Calculated properties

[HSE06] interstitial hydrogen near the interface between amorphous Al2O3 and the underlying amorphous InGaZn4O7, 0.8 Å deep in the amorphous Al2O3 measured from interface #1, number of bonds: 1 to O for charge +1 e, 1 to Ga for charge -1 e (remark: one site in one model; one charge is only metastable; includes a wider rearrangement of the stack; this method missed its lab check): defect level (+1/-1) above EV of a-InGaZn4O7 = 3.03 eV, E_CBM(a-InGaZn4O7) − ε(+1/-1) = -0.56 eV, defect level (+1/-1) above EV of a-Al2O3 = 2.93 eV, E_CBM(a-Al2O3) − ε(+1/-1) = 2.51 eV
[HISS] O vacancy with 2 added H atoms near the amorphous HfO2/amorphous InGaZn4O7 interface, distance from interface 1 into the amorphous InGaZn4O7: 1.8 Å (remark: one site in one model; one charge is only metastable; the glass itself may hold the carrier; its depth differs with its charge; the same calculation in HSE06 missed its lab check): defect level (+2/+1) above EV of a-InGaZn4O7 = 4.34 eV, defect level (+2/0) above EV of a-InGaZn4O7 = 3.79 eV